First-principles data

- wurtzite SZn (space group P6<sub>3</sub>mc), sheared by +2.4% between the [1-100] and [11-20] axes: DD-r2SCANH calculated E<sub>g</sub>^dir 3.747 eV [expt.: unstrained SZn (2H, P63mc): band gap 3.91 eV (2 K, gap at Gamma)]
- YScAu2Cd2 (space group P4/mmm), +1.5% biaxial strain in the (110) plane: PBEsol V/N 20.7 Å3/atom
- BaIn<sub>2</sub>O<sub>6</sub>Sn (space group R-3): r2SCAN crystallographic density D<sub>x</sub> 5.727 g/cm3, mean NN distance 2.170 Å, unit-cell edge length a 5.562 Å, unit-cell parameter c 18.89 Å, mean distance between the barium site and the 6 closest atoms 2.730 Å
- BrOSb (space group P4/nmm), +3% equibiaxial strain in (001): r2SCAN+rVV10 m<sub>h</sub>* (harmonic average over directions) 0.780 m0, strain energy E<sub>s</sub> 17.46 meV/atom, average in-plane stress (σ<sub>xx</sub> + σ<sub>yy</sub>)/2 (tensile > 0) 4.613 GPa
- C<sub>10</sub>H<sub>6</sub>I<sub>6</sub>N<sub>2</sub>O<sub>2</sub> (space group P-1): rVV10 lowest zone-center optical phonon frequency (negative if imaginary) 24.34 1/cm
- Mg<sub>3</sub>S<sub>2</sub>Te (space group P-3m1), -2% uniaxial strain parallel to [11-20]: HSE06 calculated E<sub>g</sub>^dir 1.599 eV, strain energy E<sub>s</sub> 2.934 meV/atom, tension-positive uniaxial stress -2.361 GPa
- Ag<sub>4</sub>Ge (space group P4/nbm): HSE06 V/N 18.5 Å3/atom
- AsLa<sub>3</sub>S<sub>3</sub> (space group P2<sub>1</sub>/m): HSE06 calculated E<sub>g</sub>^dir 0.805 eV, m<sub>h</sub>* (harmonic average over directions) 0.689 m0
- In<sub>2</sub>Pu (space group Fd-3m): LDA (remark: without LO-TO splitting) top zone-centre optical mode 229 1/cm
- CoRu<sub>3</sub>Sc<sub>2</sub> (space group R-3m): r2SCAN B<sub>0</sub> 183 GPa
- Co<sub>3</sub>FeMnNi<sub>2</sub>Pt (space group P2/m), +2.4% equibiaxial strain in (001): HSE12 calculated energy gap 0.00 eV
- CeNi (space group Cmcm), +1% uniaxial strain parallel to [010]: WC density of states within about 0.2 eV of the Fermi energy 2.521 states/eV per atom, mean Fermi velocity ⟨v<sub>F</sub>⟩ 1.385 10⁵ m/s